First-principles data

ZrAu (#129) / N12 / cell volume per atom 20 Å³ per atom